Formula	Symmetry	Case	Functional	Remark	Result	experiment
cubic LiPdAl₂	Fm3̄m, cubic	-	WC	-	density of states within about 0.2 eV of the Fermi level 0.223 states/eV per atom; mean Fermi velocity 10.72 10⁵ m/s	-
orthorhombic Ta₄CN₃	Cmmm, orthorhombic	-	LAK	-	volume 11.1 Å³/atom	-
InGaN2	P3m1	+0.5% uniaxial strain along [0001]	GGA-PBEsol	-	lattice constant a 3.347 Å; lattice constant c 11.04 Å; density 6.591 g/cm³; mean distance to the nearest neighbour 2.012 Å; shortest distance from N to its first shell of neighbours 1.930 Å; longest distance from N to its first shell of neighbours 2.173 Å	-
hexagonal Fe₂Mo	P6₃/mmc, hexagonal	ε_[112̄0] = -1%, uniaxial	EAM (force field)	-	energy relative to the unstrained cell 1.041 meV/atom; uniaxial stress, positive in tension -2.544 GPa	-
tetragonal SrPbSn₂O₆	I4̄2m, tetragonal	-	r²SCAN	-	lattice constant a 5.700 Å; lattice constant c 8.263 Å; density 7.772 g/cm³; mean distance to the nearest neighbour 2.170 Å	-
tetragonal PtPd₃Si₄	P4mm, tetragonal	-	PET-OMat-S (machine-learned potential)	without LO-TO splitting	top optical phonon 377 cm-1	-
rhombohedral ZnO	R3m, rhombohedral	-	GGA-PBEsol	-	density 5.740 g/cm³; mean distance to the nearest neighbour 1.969 Å; lattice constant a 3.221 Å; lattice constant c 39.29 Å; mean distance from the O site to its 4 nearest neighbours 1.970 Å	ZnO (hexagonal, P63mc): density = 5.7 g/cm³ (293 K)
orthorhombic CrCTe	Pmn2₁, orthorhombic	-	GGA-PBE	-	longest distance from C to its first shell of neighbours 2.177 Å	-